Within LC-ωPBE-D3(BJ)/SMD//B3LYP-D4, neutral Ta–O bond hydrolysis in TaO(OH)$_2$–OTaO(OH)$_2$ (Ta$_2$O$_5$ cluster model) in water (hydrolytic cleavage in neat water with 2 additional explicit waters) (remark: this method missed its lab check; includes the metal's uptake of water; the metal may hold too few waters; forms with a further bridge, which can be much lower, were left out) is found to have a Gibbs free energy of association of the separated reactants into the reactant complex at 25 °C of -67.6 kJ mol⁻¹ and a ΔG of the product complex vs. separated reactants (25 °C) of -13.6 kJ mol⁻¹.

An O atom (bonded to 1 Ga and 2 Zn; 3.38 Å from the defect) at an O vacancy (charge +2; the missing O was bonded to 4 Zn; nearest metals Zn at 1.8 Å, Zn at 2.1 Å, Zn at 2.4 Å, Zn at 2.5 Å and Ga at 3.0 Å) in a-GaZnO (Ga:Zn = 1:1) was studied in r²SCAN (remark: such values missed their lab check; a learned potential made the glass), where its ¹⁷O QCC (C_Q) equals 5.43 MHz and its asymmetry parameter of the nuclear quadrupole interaction equals 0.14.

A C atom (in C6H18N3Zr; bonded to 2 H, N and C; one of 2 alike) of the adsorbed product of the step O-Zr(NEtMe)3* + NH3 → O-Zr(NH2)(NEtMe)2* + HNEtMe (earlier: Zr(NEtMe)4 binds at O-H and loses NEtMe as HNEtMe) on hydroxylated α-cristobalite SiO$_2$(101) (single silanols, 4.9 OH/nm²) (surface coverage 0.61 nm⁻²) was studied in HSE06 ΔSCF on r2SCAN+rVV10 geometries (remark: its lab check passed, but had no case like this; the product may have lower forms), where its C 1s BE (vs. E$_{vac}$ of the adsorbate-free surface, one-point calibration to experiment) equals 290.73 eV.

$\mathrm{Ca_{Al}}$ in cubic intermetallic AuAl$_2$ in Fm$\bar{3}$m was studied in optB86b-vdW on r2SCAN geometries (remark: not checked against measurements; may not be converged with the cell's size), where its solution energy of Ca relative to bulk Ca and bulk Al equals 0.59 eV.

Mg_Ta in a-TaB$_2$ (site-averaged) was studied in PBEsol on r2SCAN geometries (remark: not checked against measurements; a learned potential made the glass), where its E$_{sub}$ with μ_Mg and μ_Ta set to the bulk elements equals 1.51 eV.

Within rev-vdW-DF2, the reaction AlCl3* → AlCl2* + Cl* on Al/Sc-terminated Al3Sc(111) precovered with 10.3 Sc per nm² (1.16 nm² cell) (remark: the surface itself rearranges; the program warned about an electronic state) is found to have an Al-Cl bond length in the transition state (breaking bond) of 3.96 Å, a TS imaginary mode frequency with a frozen slab (absolute value) of 15 cm^-1, a net Bader charge of the adsorbate at the transition state of -2.39 e and an E$_{ZPE}$(TS) − E$_{ZPE}$(IS) of -0.01 eV.

Within r²SCAN, hexagonal Hf in P6$_3$/mmc (pure shear stress on the (0001) plane in the [1$\bar{1}$00] direction) is found to have a relative volume change at 1.4% shear strain of 0.0 %, a relative volume change at 3.5% shear strain of 0.0 %, a relative volume change at 7% shear strain of 0.0 %, a relative volume change at 10.5% shear strain of -0.1 %, a relative volume change at 12.2% shear strain of -0.2 % and a relative volume change at 14% shear strain of -0.2 %.

the H$_3$O⁺ acid hydrolysis of the Si-H bond in SiH$_2$(SiH$_3$)-H in aqueous solution (Si cluster model) (explicit solvation by 3 extra waters, 1 molar etchant, direct channel, not via an adduct) was studied in DLPNO-CCSD(T)/CBS//B3LYP-D4 plus ωB97M-V/SMD solvation (remark: this method missed its lab check; probably too high, as the hydronium must stay beside the bond), where its Gibbs free energy of association of the separated reactants into the reactant complex at 25 °C equals 34.8 kJ mol⁻¹ and its ΔG$_{TS}$ relative to the free reactants at 25 °C (Si–O formed, Si–H broken, 2 H transferred) equals 142.7 kJ mol⁻¹.

The $\mathrm{Ta_{Hf}}$-$\mathrm{N_{O}}$ associate in monoclinic HfO$_2$ in P2$_1$/c (O site with Hf coordination number 3 and average bond distance 2.08 Å, supercell moment 1 μB for charge +3, 0 μB for charge +2, metastable atomic arrangement for charge +3) was studied in HISS (remark: one charge is never the lowest (negative U); the pair isn't bound at some charges; such values missed their lab check), where its classical (Franck-Condon) emission energy for radiative electron capture at charge +3 equals 3.27 eV and its Franck-Condon photoionization energy for electron release from charge +2 equals 6.17 eV.

An O atom (bonded to 1 In and 3 Ga; to 3 Ga without the defect; 2.56 Å from the defect) at interstitial H (charge -1; as a hydroxyl; nearest metals Ga at 2.5 Å, Ga at 2.6 Å, Ga at 2.6 Å, In at 2.8 Å and In at 2.8 Å) in amorphous 3:2:1 indium-gallium-zinc oxide was studied in LAK on r2SCAN geometries (remark: such values missed their lab check; a learned potential made the glass; it may ionize in a larger cell; metals trap two of the electrons, and in HSE06 such forms are almost never as stable as charge +1; includes a lasting rearrangement of the glass), where its ¹⁷O QCC (C_Q) equals -3.23 MHz.

substitutional Pt at the Si site 0.7 Å below the Si/Ti-terminated TiSi(210) surface (axes b < c < a) was studied in BEEF-vdW on rescaled rev-vdW-DF2 geometries (remark: the same calculation in rev-vdW-DF2 missed its lab check on pure metals), where its substitution energy of Pt for Si relative to bulk Pt and bulk Si equals 0.27 eV and its solute segregation energy (zero at the corresponding site 5.0 Å deep, negative where this site is more stable) equals -0.38 eV.

Within HSE06, Ge on Al's site next to interstitial H in wurtzite AlN in P63mc (charge +1, spin 1/2, about Cs symmetry, nucleus: Al with 4 N at 1.87 to 1.92 Å, 4.04 Å from the atom with the most spin, mean of 2 alike) (remark: this charge is never the stable one; the isotropic part lacks core polarization) is found to have an aluminum-27 A-tensor principal value closest to zero of 14.7 MHz, an intermediate-magnitude principal component of A(²⁷Al) of 14.7 MHz and an aluminum-27 A-tensor principal value with the largest magnitude of 20.5 MHz.

Within ωB97M-V//ωB97X-D3(BJ), the gas-phase formation of Ta(CH$_3$CH$_2$O)Br$_4$ and HBr from TaBr$_5$ and CH$_3$CH$_2$OH by protonolysis (remark: this method missed its lab check on activation energies) is found to have an enthalpy barrier at 298 K with respect to the free reactants on the singlet potential energy surface of -16.3 kJ mol⁻¹.

A Ga atom (bonded to 4 O; 3.73 Å from the defect) at interstitial H (charge +1; as a hydroxyl; nearest metals Zn at 2.4 Å, Zn at 2.5 Å, Zn at 2.5 Å, Zn at 2.6 Å and Zn at 2.8 Å) in a-GaZnO (Ga:Zn = 1:5) was studied in LAK on r2SCAN geometries (remark: such values missed their lab check; a learned potential made the glass; includes a lasting rearrangement of the glass), where its quadrupole interaction constant C_Q of the ⁷¹Ga nucleus equals -14.0 MHz.

a bilayer of GaSe-type GaInSe2 (Se-In-Ga-Se from the bottom) on ZrSe2 midway between AbC AccA and AbC BaaB stacking (sites lettered from the bottom, anions in capitals, strained to a common lattice) was studied in LDA (remark: not checked against measurements), where its energy relative to AbC AccA stacking equals 25.39 meV per unit cell, its spacing of the atomic planes bounding the van der Waals gap equals 3.040 Å and its ΔV (top vacuum − bottom vacuum) equals 327.4 mV.

Within PBEsol on HSE06 geometries, the $\mathrm{O_{i}}$-$\mathrm{La_{Al}}$ associate in alpha-Al$_2$O$_3$ (charge -1, spin 1/2, about C1 symmetry, nucleus: Al with 6 O at 1.82 to 2.18 Å, 1.85 Å from the atom with the most spin) (remark: this charge is never the stable one) is found to have a ²⁷Al quadrupolar coupling constant of 7.31 MHz and a Voronoi spin population of the atom of -0.005 electrons.